[r²SCAN] Ti2HfAs (Cmcm, #63): average Bader charge of Hf = 0.71 e, average Bader charge of Ti = 0.65 e, average Bader charge of As = -2.01 e
[r²SCAN] G-phase Ni16Mg6Ge7: average Bader charge of Mg = 1.59 e, average Bader charge of Ni = -0.47 e, average Bader charge of Ge = -0.28 e
[r²SCAN] Al9FeMg (P63/mmc, #194): average Bader charge of Mg = 1.36 e, average Bader charge of Fe = -5.19 e, average Bader charge of Al = 0.43 e
[r²SCAN] BiPd12Ca3 (P4/mmm, #123): average Bader charge of Ca = 1.33 e, average Bader charge of Pd = -0.40 e, average Bader charge of Bi = 0.75 e
[r²SCAN] CuSrGe (I41md, #109): average Bader charge of Sr = 1.38 e, average Bader charge of Cu = -0.42 e, average Bader charge of Ge = -0.96 e
[r²SCAN] Ga2NiCoY (I-4m2, #119): average Bader charge of Y = 1.75 e, average Bader charge of Co = -0.42 e, average Bader charge of Ni = -0.59 e, average Bader charge of Ga = -0.37 e
[r²SCAN] TaSnBa2O6 (I4/m, #87): average Bader charge of Ba = 1.60 e, average Bader charge of Sn = 1.98 e, average Bader charge of Ta = 2.94 e, average Bader charge of O = -1.35 e
[r²SCAN] full-Heusler SnTiCo2: average Bader charge of Co = -0.64 e, average Bader charge of Ti = 1.35 e, average Bader charge of Sn = -0.07 e
[r²SCAN] Fe8ZrSc3 (R3m, #160): average Bader charge of Sc = 1.42 e, average Bader charge of Zr = 1.29 e, average Bader charge of Fe = -0.69 e
[r²SCAN] GaCu3Ba4 (Pmm2, #25): average Bader charge of Ba = 1.01 e, average Bader charge of Cu = -0.97 e, average Bader charge of Ga = -1.10 e
[r²SCAN] Ni2FeW (I4/mmm, #139): average Bader charge of W = 0.59 e, average Bader charge of Fe = 0.18 e, average Bader charge of Ni = -0.39 e
[r2SCAN+rVV10] Y3CeK3Te8 (R-3m, #166): average Bader charge of K = 0.80 e, average Bader charge of Ce = 1.71 e, average Bader charge of Y = 1.87 e, average Bader charge of Te = -1.22 e
[r²SCAN] monoclinic fergusonite-type NbHoO4: average Bader charge of Ho = 2.27 e, average Bader charge of Nb = 2.80 e, average Bader charge of O = -1.27 e
[r²SCAN] VRe2Se4 (P1): average Bader charge of V = 1.25 e, average Bader charge of Re = 0.57 e, average Bader charge of Se = -0.60 e
[r2SCAN+U] Pu3Br3Cl4 (I-43d, #220): average Bader charge of Pu = 1.75 e, average Bader charge of Br = -0.72 e, average Bader charge of Cl = -0.77 e
[r²SCAN] NbTi2C (R-3m, #166): average Bader charge of Ti = 1.39 e, average Bader charge of Nb = -0.76 e, average Bader charge of C = -2.01 e
[r²SCAN] Ni2CaP2 (P4/nmm, #129): average Bader charge of Ca = 1.39 e, average Bader charge of Ni = -0.03 e, average Bader charge of P = -0.67 e
[r²SCAN] InMg2Sc3 (P4/mmm, #123): average Bader charge of Sc = 1.08 e, average Bader charge of Mg = -0.67 e, average Bader charge of In = -1.90 e
[r²SCAN] AlZn3Hf3 (Imm2, #44): average Bader charge of Hf = 1.06 e, average Bader charge of Zn = -1.14 e, average Bader charge of Al = 0.26 e
[r2SCAN+rVV10] C16H9NO6 (Pc, #7): average Bader charge of C = 0.25 e, average Bader charge of H = 0.16 e, average Bader charge of O = -0.96 e, average Bader charge of N = 0.36 e
[r2SCAN+U] VHfF6 (C2/m, #12): average Bader charge of Hf = 2.93 e, average Bader charge of V = 1.68 e, average Bader charge of F = -0.77 e
[r2SCAN+U] Na2VSO4F3 (P-1, #2): average Bader charge of Na = 0.91 e, average Bader charge of V = 2.11 e, average Bader charge of S = 4.08 e, average Bader charge of O = -1.42 e, average Bader charge of F = -0.77 e
[r²SCAN] AgSb (C2/m, #12): average Bader charge of Ag = 0.02 e, average Bader charge of Sb = -0.02 e
[r²SCAN] CrCsO3Cl (Pnma, #62): average Bader charge of Cs = 0.92 e, average Bader charge of Cr = 2.09 e, average Bader charge of Cl = -0.57 e, average Bader charge of O = -0.82 e